DFT results

Q: What does r2SCAN meta-GGA give for NiAs-type nickel polonide (remark: with spin-orbit coupling)?
A: The formation energy ΔE<sub>cp</sub> relative to the most competing phases is 170 meV/atom.

Task: estimate the r²SCAN+rVV10 result for L12 Pt<sub>3</sub>Ag (Pm-3m) (remark: with spin-orbit coupling).
Answer: formation energy ΔE<sub>cp</sub> relative to the most competing phases 59 meV/atom

Q: What does r²SCAN+rVV10 give for LuTe3 (Cmcm) (remark: with spin-orbit coupling)?
A: The formation energy ΔE<sub>cp</sub> relative to the most competing phases is 34 meV/atom.

Q: What does r²SCAN+rVV10 give for LaPt<sub>3</sub>As (P4/nmm) (remark: with spin-orbit coupling)?
A: The formation energy ΔE<sub>cp</sub> relative to the most competing phases is 41 meV/atom.

Q: What does r²SCAN+rVV10 give for Sr2Pd2Sn (C2/c)?
A: The formation energy ΔE<sub>cp</sub> relative to the most competing phases is 24 meV/atom and the Fermi-level density of states is 0.65 per eV per atom.

Q: What does r2SCAN meta-GGA give for BaIr<sub>3</sub>Ga<sub>2</sub> (P6/mmm) (remark: with spin-orbit coupling)?
A: The formation energy ΔE<sub>cp</sub> relative to the most competing phases is 51 meV/atom.

Q: What does r²SCAN+rVV10 give for MgAg3Sn (R-3m) (remark: with spin-orbit coupling)?
A: The formation energy ΔE<sub>cp</sub> relative to the most competing phases is 51 meV/atom.

Q: What does r2SCAN meta-GGA give for Zr<sub>4</sub>Cu<sub>3</sub> (I4/mmm)?
A: The formation energy ΔE<sub>cp</sub> relative to the most competing phases is 37 meV/atom, the cohesive energy is 5.02 eV atom⁻¹ and the Fermi-level density of states is 0.67 per eV per atom.

Task: estimate the r2SCAN meta-GGA result for KPt<sub>5</sub> (P6/mmm) (remark: with spin-orbit coupling).
Answer: formation energy ΔE<sub>cp</sub> relative to the most competing phases 41 meV/atom

Q: What does r2SCAN meta-GGA give for Bi<sub>4</sub>MnFe<sub>3</sub>O<sub>12</sub> (P1) (remark: with spin-orbit coupling)?
A: The formation energy ΔE<sub>cp</sub> relative to the most competing phases is 31 meV/atom.

Task: estimate the r²SCAN+rVV10 result for CaZnBi<sub>2</sub> (I4/mmm) (remark: with spin-orbit coupling).
Answer: formation energy ΔE<sub>cp</sub> relative to the most competing phases 56 meV/atom

Task: estimate the r²SCANh result for Pb<sub>8</sub>Zr<sub>7</sub>NbO<sub>24</sub> (Pm-3m) (remark: with spin-orbit coupling).
Answer: formation energy ΔE<sub>cp</sub> relative to the most competing phases 136 meV/atom

Task: estimate the r2SCAN meta-GGA result for Ba2BiNbO6 (R-3) (remark: with spin-orbit coupling).
Answer: formation energy ΔE<sub>cp</sub> relative to the most competing phases 35 meV/atom

Task: estimate the r2SCAN meta-GGA result for PdTlAs (C2/m) (remark: with spin-orbit coupling).
Answer: formation energy ΔE<sub>cp</sub> relative to the most competing phases 46 meV/atom

Task: estimate the r²SCAN+U+rVV10 result for AuScO<sub>2</sub> (P6<sub>3</sub>/mmc) (remark: with spin-orbit coupling).
Answer: formation energy ΔE<sub>cp</sub> relative to the most competing phases 43 meV/atom

Q: What does r²SCAN+rVV10 give for Ca<sub>16</sub>LuBi<sub>31</sub>O<sub>64</sub> (Cm) (remark: with spin-orbit coupling)?
A: The formation energy ΔE<sub>cp</sub> relative to the most competing phases is 42 meV/atom.

Task: estimate the r2SCAN meta-GGA result for PdPt<sub>6</sub>Sb (Fm-3m) (remark: with spin-orbit coupling).
Answer: formation energy ΔE<sub>cp</sub> relative to the most competing phases 45 meV/atom

Task: estimate the HSE06 hybrid DFT result for Ba<sub>8</sub>W<sub>7</sub>N<sub>24</sub>Se (P1).
Answer: formation energy ΔE<sub>cp</sub> relative to the most competing phases 218 meV/atom

Task: estimate the r2SCAN meta-GGA result for UCo<sub>3</sub> (R-3m) (remark: with spin-orbit coupling).
Answer: formation energy ΔE<sub>cp</sub> relative to the most competing phases 39 meV/atom

Q: What does r²SCAN+rVV10 give for TlZnScS3 (Cmcm) (remark: with spin-orbit coupling)?
A: The formation energy ΔE<sub>cp</sub> relative to the most competing phases is 52 meV/atom.

Q: What does r²SCAN+rVV10 give for LiGeSbTe3 (Cm) (remark: with spin-orbit coupling)?
A: The formation energy ΔE<sub>cp</sub> relative to the most competing phases is 32 meV/atom.

Q: What does r2SCAN meta-GGA give for LaAu<sub>3</sub> (P6<sub>3</sub>/mmc) (remark: with spin-orbit coupling)?
A: The formation energy ΔE<sub>cp</sub> relative to the most competing phases is 55 meV/atom.

Q: What does r²SCANh give for Li<sub>16</sub>Tl<sub>15</sub>Zn<sub>16</sub>NiS<sub>32</sub> (P1) (remark: with spin-orbit coupling)?
A: The formation energy ΔE<sub>cp</sub> relative to the most competing phases is 63 meV/atom.

Q: What does r2SCAN meta-GGA give for Bi<sub>15</sub>Sc<sub>16</sub>HfS<sub>48</sub> (R3) (remark: with spin-orbit coupling)?
A: The formation energy ΔE<sub>cp</sub> relative to the most competing phases is 61 meV/atom.

Q: What does r²SCAN+rVV10 give for PbZnB<sub>2</sub>O<sub>5</sub> (C2) (remark: with spin-orbit coupling)?
A: The formation energy ΔE<sub>cp</sub> relative to the most competing phases is 53 meV/atom.

Q: What does r²SCAN+rVV10 give for PdHg<sub>8</sub>As<sub>15</sub> (P1) (remark: with spin-orbit coupling)?
A: The formation energy ΔE<sub>cp</sub> relative to the most competing phases is 105 meV/atom.

Q: What does r2SCAN meta-GGA give for InWO<sub>4</sub> (P-1) (remark: with spin-orbit coupling)?
A: The formation energy ΔE<sub>cp</sub> relative to the most competing phases is 31 meV/atom.

Q: What does r2SCAN meta-GGA give for MnNi6Al (P4/mmm)?
A: The formation energy ΔE<sub>cp</sub> relative to the most competing phases is 11 meV/atom and the Fermi-level density of states is 0.53 per eV per atom.

Task: estimate the r²SCANh result for Pb<sub>8</sub>Zr<sub>7</sub>MoO<sub>24</sub> (Pm-3m) (remark: with spin-orbit coupling).
Answer: formation energy ΔE<sub>cp</sub> relative to the most competing phases 135 meV/atom